First-principles data

Na2LiGaI4 (space group I4/mmm, #139)
functional: DFT (LDA)
elastic constant C33: 52.47 GPa
elastic constant C44: 7.69 GPa
highest zone-centre vibration of the computed cell: 215.2 cm⁻¹
Poisson's ratio (Hill average): 0.282
longitudinal speed of sound in a polycrystal: 2.953 km/s
transverse speed of sound in a polycrystal: 1.627 km/s

ordered In0.25Ga0.25Al0.5Sb (space group Amm2, #38)
functional: DFT (LDA)
energy of formation: -0.15 eV per atom

Rb4BeP2 (space group R-3m, #166)
functional: WC
remark: doubtful: it includes the strain energy of another functional's geometry
energy of formation: -0.35 eV per atom

KRb2Sc3Te6 (space group Cm)
functional: DFT-r2SCAN
remark: doubtful
mean electron mass: 0.75 electron masses

WMo2Al (space group P4_2/mmc, #131)
functional: r2SCAN+SOC
calculated band gap: 0.00 eV

CaScSeS (space group R3m, #160)
functional: PET-MAD-S 1.6 (machine-learned potential)
bulk modulus: 73 GPa

TiRh2In (space group Fm-3m, #225)
functional: HISS
density of states within about 0.2 eV of the Fermi level: 0.580 states/eV per atom
mean Fermi velocity: 3.901 10⁵ m/s

K4CdBi2 (space group R-3m, #166)
functional: DFT-r2SCAN
remark: without LO-TO splitting
top optical phonon: 194 cm⁻¹

ordered In0.25Al0.5Ga0.25As0.5Sb0.5 (space group Pm, #6)
functional: DFT-HSE06
volume: 27.3 Å³ per atom

BaYLi2 (space group P4/mmm, #123)
functional: DFT-r2SCAN
density of states within about 0.4 eV of the Fermi level: 1.172 states/eV per atom
highest zone-centre vibration of the computed cell: 287.6 cm⁻¹

Cu2ZnSnS2Te2 (space group Fmm2)
functional: DFT-PBEsol
remark: without LO-TO splitting
top optical phonon: 281 cm⁻¹

ordered K1.5Rb0.5PdH2 (space group Amm2, #38)
functional: DFT-r2SCAN
volume: 21.5 Å³ per atom